r²SCAN+rVV10 predicts that cation–anion codoped Pca2₁ Hf0.5Zr0.5O2 (La on 3.12% of cation sites, H on 1.56% of anion sites) (fully relaxed (zero stress), one Zr16Hf15LaO63H SQS realization, single ferroelectric domain, Voigt axes 1 ∥ long lattice vector and 3 ∥ P counted from fluorite) (remark: not checked against measurements) has an elastic stiffness constant C44 of 91 GPa, an elastic stiffness constant C55 of 90 GPa and an elastic stiffness constant C66 of 127 GPa.
DFT-r2SCAN gives polar orthorhombic (Pca21) Hf0.5Zr0.5O2 with Y on 3.12% of the cation sites and F on 1.56% of the anion sites (stress-free, one quasi-random Zr16Hf15YO63F cell, single domain, axis 1 the long one and 3 along the polarization as counted from fluorite) (remark: not checked against measurements) an elastic stiffness constant C44 of 90 GPa, an elastic stiffness constant C55 of 86 GPa and an elastic stiffness constant C66 of 125 GPa.
DFT-HSE06 gives Hf0.5Zr0.5O2:(La,W) in the polar Pca2₁ phase, on 6.25% and 3.12% of cation sites respectively (fully relaxed (zero stress), one Zr15Hf14La2WO64 SQS realization, single ferroelectric domain, Voigt axes 1 ∥ long lattice vector and 3 ∥ P counted from fluorite) (remark: not checked against measurements) an elastic stiffness constant C44 of 86 GPa, an elastic stiffness constant C55 of 63 GPa and an elastic stiffness constant C66 of 109 GPa.
DFT (LDA) predicts that vacancy-compensated La-doped Pca2₁ HfO2, La on 6.25% of cation sites and vacancies on 1.56% of O sites (one Hf30La2O63 quasi-random supercell as a single-domain (001) film, equibiaxial strain of 0%, Voigt axes set with 1 on the long axis and 3 on the polarization vector counted from the fluorite structure) (remark: not checked against measurements) has an elastic stiffness constant C44 of 91 GPa, an elastic stiffness constant C55 of 88 GPa and an elastic stiffness constant C66 of 123 GPa.
DFT-PBEsol gives HfO2:(Sr,W) in the polar Pca2₁ phase, on 6.25% and 6.25% of cation sites respectively (fully relaxed (zero stress), one Hf28Sr2W2O64 SQS realization, single ferroelectric domain, Voigt axes 1 ∥ long lattice vector and 3 ∥ P counted from fluorite) (remark: not checked against measurements) an elastic stiffness constant C44 of 82 GPa, an elastic stiffness constant C55 of 78 GPa and an elastic stiffness constant C66 of 115 GPa.
DFT (LDA) gives Y,Ce-codoped polar orthorhombic (Pca2_1) HfO2 with Y on 6.25% and Ce on 3.12% of the cation sites and compensating vacancies on 1.56% of the O sites (fully relaxed (zero stress), one Hf29Y2CeO63 SQS realization, single ferroelectric domain, Voigt axes 1 ∥ long lattice vector and 3 ∥ P counted from fluorite) (remark: not checked against measurements) an elastic stiffness constant C44 of 87 GPa, an elastic stiffness constant C55 of 88 GPa and an elastic stiffness constant C66 of 121 GPa.
DFT-r2SCAN predicts that vacancy-compensated Ba-doped Pca2₁ HfO2, Ba on 6.25% of cation sites and vacancies on 3.12% of O sites (one Hf30Ba2O62 quasi-random supercell as a single-domain (111) film, equibiaxial strain of -2%, Voigt axes set with 1 on the long axis and 3 on the polarization vector counted from the fluorite structure) (remark: not checked against measurements) has an elastic stiffness constant C44 of 90 GPa, an elastic stiffness constant C55 of 77 GPa and an elastic stiffness constant C66 of 104 GPa.
r²SCAN+rVV10 gives vacancy-compensated Al-doped Pca2₁ Hf0.25Zr0.75O2, Al on 6.25% of cation sites and vacancies on 1.56% of O sites (fully relaxed (zero stress), one Zr23Hf7Al2O63 SQS realization, single ferroelectric domain, Voigt axes 1 ∥ long lattice vector and 3 ∥ P counted from fluorite) (remark: not checked against measurements) an elastic stiffness constant C44 of 71 GPa, an elastic stiffness constant C55 of 54 GPa and an elastic stiffness constant C66 of 97 GPa.
DFT-r2SCAN gives cation–anion codoped Pca2₁ Hf0.5Zr0.5O2 (Ga on 3.12% of cation sites, F on 1.56% of anion sites) (fully relaxed (zero stress), one Zr16Hf15GaO63F SQS realization, single ferroelectric domain, Voigt axes 1 ∥ long lattice vector and 3 ∥ P counted from fluorite) (remark: not checked against measurements) an elastic stiffness constant C44 of 85 GPa, an elastic stiffness constant C55 of 81 GPa and an elastic stiffness constant C66 of 121 GPa.
DFT-PBEsol predicts that Hf0.5Zr0.5O2:(Al,V) in the polar Pca2₁ phase, on 9.38% and 9.38% of cation sites respectively (fully relaxed (zero stress), one Hf13Zr13Al3V3O64 SQS realization, single ferroelectric domain, Voigt axes 1 ∥ long lattice vector and 3 ∥ P counted from fluorite) (remark: not checked against measurements) has an elastic stiffness constant C44 of 65 GPa, an elastic stiffness constant C55 of 49 GPa and an elastic stiffness constant C66 of 69 GPa.
r²SCAN+rVV10 predicts that N/H anion-codoped Pca21 ZrO2, N on 1.56% and H on 1.56% of the anion sublattice (cell and ions relaxed to zero stress, Zr32O62NH cell, single-domain state, 1 along the long axis, 3 along P measured from the fluorite phase) (remark: not checked against measurements) has an elastic stiffness constant C44 of 85 GPa, an elastic stiffness constant C55 of 89 GPa and an elastic stiffness constant C66 of 123 GPa.
DFT-HSE06 predicts that polar orthorhombic (Pca21) Hf0.5Zr0.5O2 with Ca on 3.12% of the cation sites, compensating vacancies on 1.56% of the O sites and uncompensated vacancies on 1.56% of the O sites (stress-free, one quasi-random Zr16Hf15CaO62 cell, single domain, axis 1 the long one and 3 along the polarization as counted from fluorite) (remark: not checked against measurements) has an elastic stiffness constant C44 of 84 GPa, an elastic stiffness constant C55 of 76 GPa and an elastic stiffness constant C66 of 115 GPa.
DFT-r2SCAN predicts that Hf0.5Zr0.5O2:(Ca,W) in the polar Pca2₁ phase, on 3.12% and 3.12% of cation sites respectively (fully relaxed (zero stress), one Hf15Zr15CaWO64 SQS realization, single ferroelectric domain, Voigt axes 1 ∥ long lattice vector and 3 ∥ P counted from fluorite) (remark: not checked against measurements) has an elastic stiffness constant C44 of 88 GPa, an elastic stiffness constant C55 of 80 GPa and an elastic stiffness constant C66 of 121 GPa.
DFT (LDA) gives ZrO2:(Si,Ce) in the polar Pca2₁ phase, on 3.12% and 3.12% of cation sites respectively (fully relaxed (zero stress), one Zr30SiCeO64 SQS realization, single ferroelectric domain, Voigt axes 1 ∥ long lattice vector and 3 ∥ P counted from fluorite) (remark: not checked against measurements) an elastic stiffness constant C44 of 79 GPa, an elastic stiffness constant C55 of 79 GPa and an elastic stiffness constant C66 of 115 GPa.
DFT-r2SCAN gives Sn-alloyed polar Pca2₁ Hf0.5Zr0.5O2 with Sn on 6.25% of cation sites (one Hf15Zr15Sn2O64 quasi-random supercell as a single-domain (111) film, equibiaxial strain of -2%, Voigt axes set with 1 on the long axis and 3 on the polarization vector counted from the fluorite structure) (remark: not checked against measurements) an elastic stiffness constant C44 of 94 GPa, an elastic stiffness constant C55 of 95 GPa and an elastic stiffness constant C66 of 137 GPa.
DFT-HSE06 gives cation–anion codoped Pca2₁ ZrO2 (Y on 3.12% of cation sites, Cl on 1.56% of anion sites) (fully relaxed (zero stress), one Zr31YO63Cl SQS realization, single ferroelectric domain, Voigt axes 1 ∥ long lattice vector and 3 ∥ P counted from fluorite) (remark: not checked against measurements) an elastic stiffness constant C44 of 87 GPa, an elastic stiffness constant C55 of 78 GPa and an elastic stiffness constant C66 of 116 GPa.
DFT-PBEsol predicts that Hf0.5Zr0.5O2:(Al,P) in the polar Pca2₁ phase, on 3.12% and 3.12% of cation sites respectively (fully relaxed (zero stress), one Hf15Zr15AlPO64 SQS realization, single ferroelectric domain, Voigt axes 1 ∥ long lattice vector and 3 ∥ P counted from fluorite) (remark: not checked against measurements) has an elastic stiffness constant C44 of 72 GPa, an elastic stiffness constant C55 of 61 GPa and an elastic stiffness constant C66 of 95 GPa.
DFT-r2SCAN gives Hf0.5Zr0.5O2:(Mg,Ta) in the polar Pca2₁ phase, on 6.25% and 12.5% of cation sites respectively (fully relaxed (zero stress), one Hf13Zr13Ta4Mg2O64 SQS realization, single ferroelectric domain, Voigt axes 1 ∥ long lattice vector and 3 ∥ P counted from fluorite) (remark: not checked against measurements) an elastic stiffness constant C44 of 86 GPa, an elastic stiffness constant C55 of 78 GPa and an elastic stiffness constant C66 of 118 GPa.
DFT-PBEsol predicts that polar orthorhombic (Pca21) HfO2 with Sc on 3.12% of the cation sites and V on 3.12% of the cation sites (stress-free, one quasi-random Hf30ScVO64 cell, single domain, axis 1 the long one and 3 along the polarization as counted from fluorite) (remark: not checked against measurements) has an elastic stiffness constant C44 of 84 GPa, an elastic stiffness constant C55 of 81 GPa and an elastic stiffness constant C66 of 120 GPa.
DFT-PBEsol gives HfO2:(Al,Mo) in the polar Pca2₁ phase, on 12.5% and 6.25% of cation sites respectively (fully relaxed (zero stress), one Hf26Al4Mo2O64 SQS realization, single ferroelectric domain, Voigt axes 1 ∥ long lattice vector and 3 ∥ P counted from fluorite) (remark: not checked against measurements) an elastic stiffness constant C44 of 69 GPa, an elastic stiffness constant C55 of 46 GPa and an elastic stiffness constant C66 of 90 GPa.